Simulation summary

According to r2SCAN+rVV10, Fm-3m barium oxide (100) deposited on Fd-3m carbon (100) has a work of separation of 0.731 J/m² and a shortest distance across of 2.95 Å.
At the r2SCAN+rVV10 level, Fm-3m Pt(100) on P4/nmm CaHI(001) shows a shortest distance across of 2.76 Å and an interface dipole of 1.60 eV.
At the r2SCAN+rVV10 level, P-3m1 CaMg2Sb2 (0001) deposited on F-43m indium phosphide (110) shows a work of separation of 0.824 J/m², a shortest distance across of 2.48 Å and an interface dipole of -0.876 eV.
At the r2SCAN+rVV10 level, Fm-3m rhodium (111) deposited on Pnma yttrium orthoaluminate (110), lattice match 3 shows a shortest distance across of 2.05 Å and an interface dipole of 0.968 eV.
According to r2SCAN+rVV10, I4/mcm titanium diantimonide (101) deposited on Pm-3m ErMg (110) has a work of separation of 2.27 J/m², a shortest distance across of 2.71 Å and a contact potential of 0.528 eV.
According to a dielectric-dependent hybrid with spin–orbit coupling, the junction between β-Al0.75In0.5Ga0.75O3 and β-(AlxGa1−x)2O3 (x = 0.25) grown on β-Al0.5Ga1.5O3(010) has an electron barrier from the first layer into the second of 0.608 eV, a computed first layer's gap of 4.94 eV and a computed second layer's gap of 5.58 eV.
According to r2SCAN+rVV10, Pm-3m ZrRu(100) on Pmn21 Cu2HgSiSe4(010) has a shortest distance across of 2.61 Å and an interface dipole of -0.611 eV.
According to r²SCAN, the a-Al0.9Ti0.1O1.55/gallium nitride heterojunction (remark: a learned potential made the glass) has an insulator density of 2.78 g/cm³ and an insulator's optical permittivity of 2.71.